[HSE06@PBE] α-GeTe, (112̄0) slab, 8.3 Å slab: ionization potential (IP) = 4.71 eV
[PBE+D3] Ga1 In1 S1 Se1 [R3m, #160], 2D sheet, 2-layer (remark: doubtful): ionization potential (IP) = 5.29 eV
[HSE06] Mg4S2SeTe [P3m1], (11-20) surface, 8.4 Å film: ionization potential (IP) = 6.34 eV
[PBEsol] In1 N2 Sc1 [R3̄m, #166], (101̄0) slab, 3.8 Å slab: ionization potential (IP) = 4.43 eV
[HSE06@PBE] Br3 Ir1 [C2/m, #12], 2D sheet, 2-layer: ionization potential (IP) = 6.50 eV
[SCAN] wurtzite CdTe [P6₃mc, #186], (112̄0) slab, 11.5 Å slab: ionization potential (IP) = 5.55 eV; vs measured: CdTe (phase not stated): ionisation energy = 5.78 eV (p-type, quoted as hole affinity)
[PBEsol+D3(BJ)] Ge1 O4 Zn3 [R3m, #160], (112̄0) slab, 5.1 Å slab: ionization potential (IP) = 5.73 eV
[PBE] In2 N1 P1 [P3m1, #156], (112̄0) slab, 5.8 Å slab: ionization potential (IP) = 5.17 eV
[PBE] zinc blende GaN, (110) slab, 7.9 Å slab: ionization potential (IP) = 5.60 eV; vs measured: GaN (P63mc): ionisation energy = 7.5 eV (p-type; sum of electron affinity and band gap)
[PBE0@PBE] Te2 W1 [R3m, #160], 2D sheet, 4-layer (remark: doubtful): ionization potential (IP) = 5.22 eV
[vdW-DF2] Ga2 Se1 Te1 [R3m, #160], 2D sheet, 3-layer (remark: doubtful): ionization potential (IP) = 4.38 eV
[LDA] S1 Se3 Sn2 [Pc, #7], 2D sheet, 2-layer (remark: doubtful): ionization potential (IP) = 6.21 eV